Simulation summary

Task: estimate the DFT-r2SCAN result for MoW5 in No. 164 (lattice parameters set to Ta5Mo values).
Answer: mean nearest-neighbor separation 2.834 Å and average first-shell bond length around the W site 3.002 Å

Q: What does r2SCAN+D3(BJ) give for Zr2SSe2Te in No. 156 (lattice parameters set to Sn2SSe2Te values)?
A: The mean nearest-neighbor separation is 2.691 Å and the average distance from the Zr site to its 6 nearest neighbors is 2.721 Å.

Task: estimate the DFT-r2SCAN result for CN in No. 58 (+2.4% (010) biaxial strain, out-of-plane dimension fixed).
Answer: mean nearest-neighbor separation 1.453 Å, minimum distance from N to its nearest neighbors 1.453 Å and longest N bond length in the first coordination shell 1.498 Å

Q: What does r2SCAN+D3(BJ) give for NbS2 in R-3m (-1.5% biaxial strain in the (0001) plane, other dimensions held)?
A: The mean nearest-neighbor separation is 2.463 Å, the minimum distance from Nb to its nearest neighbors is 2.463 Å and the longest Nb bond length in the first coordination shell is 2.463 Å.

Q: What does DFT-HSE06 give for Co3KCs2Se6 in No. 12 (+2.4% (100) biaxial strain, out-of-plane dimension fixed)?
A: The mean nearest-neighbor separation is 2.712 Å, the minimum distance from Se to its nearest neighbors is 2.449 Å and the longest Se bond length in the first coordination shell is 2.520 Å.

Q: What does DFT-r2SCAN give for CaMgZn2Al in I-4m2 (+1.5% biaxial strain in the (001) plane, other dimensions held)?
A: The mean nearest-neighbor separation is 2.721 Å, the minimum distance from Zn to its nearest neighbors is 2.464 Å and the longest Zn bond length in the first coordination shell is 2.684 Å.

Q: What does DFT-r2SCAN give for Ti6BAs2 in P-62m (on the lattice of Ti6BP2)?
A: The mean nearest-neighbor separation is 2.458 Å and the average distance from the As site to its 9 nearest neighbors is 2.604 Å.

Q: What does r2SCAN+D3(BJ) give for BiGaSe in No. 11 (lattice parameters set to AlBiSe values)?
A: The mean nearest-neighbor separation is 2.567 Å and the average distance from the Ga site to its 4 nearest neighbors is 2.552 Å.

Task: estimate the DFT-HSE06 result for CuLa2AsS5 in No. 46 (lattice parameters set to La2CuSbS5 values).
Answer: mean nearest-neighbor separation 2.405 Å and average distance from the As site to its 4 nearest neighbors 2.484 Å

Task: estimate the DFT-r2SCAN result for PbMnY in No. 194 (lattice parameters set to ScMnPb values).
Answer: mean nearest-neighbor separation 2.887 Å and average distance from the Y site to its 14 nearest neighbors 3.170 Å

Q: What does DFT-r2SCAN give for Sn2HgZnO6 in No. 146 (lattice parameters set to ZnHgPb2O6 values)?
A: The mean nearest-neighbor separation is 2.138 Å and the average distance from the Sn site to its 6 nearest neighbors is 2.143 Å.

Task: estimate the DFT-r2SCAN result for beta-tellurium trioxide (+3% [0001] uniaxial strain, lateral dimensions fixed).
Answer: mean nearest-neighbor separation 1.926 Å, minimum distance from Te to its nearest neighbors 1.926 Å and longest Te bond length in the first coordination shell 1.926 Å